## wurtzite AlN in P63mc, oxygen-yttrium pair (ON–YAl), charge 0, spin 1/2, about C1 symmetry, nucleus: N with 4 Al at 1.86 to 1.91 Å, 1.91 Å from the atom with the most spin
HSE06 results
remark: this charge is never the stable one
¹⁴N HFC principal value A_ii (lowest in magnitude): 40.1 MHz
nitrogen-14 hyperfine interaction tensor eigenvalue with the middle absolute value: 40.4 MHz
largest-magnitude principal component of the nitrogen-14 hyperfine interaction: 48.0 MHz
core spin-polarisation contribution to the ¹⁴N Fermi contact term: -1.70 MHz